With r2SCAN, we obtain for a Ga vacancy near the interface of Al2O3 on GaN(0001) (d = 1.6 Å from interface 2 into GaN, (000-1) N-face of GaN abutting Al2O3, NN: 4 N) (remark: one site in one model; the same calculation in HSE06 missed its lab check) a transition level above valence band of GaN (-1/-2) of 1.47 eV.
With HISS, we obtain for nitrogen vacancy near the SiO2/GaN(1-100) interface (in GaN, 1.8 Å from interface 2, bonded to 4 Ga atoms) (remark: one site in one model; one charge is only metastable; not converged with the cell's size; the same calculation in HSE06 missed its lab check) a transition level above valence band of GaN (-1/-2) of 5.38 eV and a transition level above valence band of GaN (-2/-3) of 5.10 eV.
With HSE06, we obtain for interstitial H near the Si3N4/GaN interfaces on both polar faces (5.4 Å into the GaN from interface 2, the N face, (000-1), of GaN against Si3N4, bonded to 1 Ga + 1 N at charge +1, bonded to 3 Ga at charge -1) (remark: one site in one model; a metastable level; the H stays a proton, with its electrons on the stack's own atoms; this method missed its lab check) a transition level above valence band of GaN (0/-1) of 2.03 eV, a transition level below conduction band of GaN (0/-1) of 1.18 eV, a transition level above valence band of amorphous Si3N4 (0/-1) of 1.78 eV and a transition level below conduction band of amorphous Si3N4 (0/-1) of 2.66 eV.